* glassy InGaZnO4, O atom (bonded to 1 Ga and 2 Zn; 3.64 Å from the defect) at interstitial H (charge +1; as a hydroxyl; nearest metals In at 2.5 Å, Ga at 2.5 Å, Zn at 2.5 Å, In at 2.5 Å and In at 3.0 Å): r2SCAN (remark: such values missed their lab check; a learned potential made the glass; the sign means little, as η is near 1) oxygen-17 quadrupolar coupling C_Q 2.90 MHz, η (EFG) 0.99